First-principles data

PBEsol ΔSCF on r2SCAN+rVV10 geometries predicts that a C atom (bonded to H, O and 2 C) of intact adsorbed iPrOH on surface-hydroxylated m-HfO2(-111) (2.3 OH_t and 2.3 OH_br per nm²) (surface coverage 0.76 nm⁻²) (remark: not checked against measurements) has a core-level C 1s binding-energy shift (relative to C bonded to H, O and 2 C in gaseous iPrOH) of -0.66 eV.
PBEsol ΔSCF on r2SCAN+rVV10 geometries gives a C atom (bonded to 3 H and Ga; one of 3 alike) of intact adsorbed GaMe3 on hydroxylated α-Al2O3(0001), with 15.3 bridging OH per nm² (coverage 0.73 per nm²) (remark: not checked against measurements) a chemical shift ΔEb of the C 1s core level relative to C with 3 H and one Ga as bonded neighbours in an isolated Ga(CH3)3 molecule of -1.58 eV.
PBEsol ΔSCF on r2SCAN+rVV10 geometries gives a C atom (in C4H12NSi; bonded to 3 H and C; one of 2 alike) of the adsorbed product of the step Si-H* + SiH2(NEt2)2 → Si-SiH2(NEt2)* + HNEt2 on Si(100)-(2×1) with two H atoms per dimer, one at each end (surface coverage 0.85 nm⁻²) (remark: not checked against measurements; the product may have lower forms) a core-level C 1s binding-energy shift (relative to C bonded to 3 H and C in gaseous SiH2(NEt2)2) of -0.78 eV.
HSE06 ΔSCF on r2SCAN+rVV10 geometries gives a C atom (in C2H7NSi; bonded to 3 H and N; one of 2 alike) of the adsorbed product of the step O-SiH(NMe2)2* + H → O-SiH(NMe2)* + HNMe2 (earlier: SiH(NMe2)3 binds at O-H and loses NMe2 as HNMe2) on silanol-terminated SiO2 (α-cristobalite, (101) face) with 4.9 single ≡Si–OH sites per nm² (surface coverage 0.61 nm⁻²) (remark: not checked against measurements; the product may have lower forms) a C 1s CLS (ref.: C bonded to 3 H and N in SiH(NMe2)3 gas) of 0.27 eV.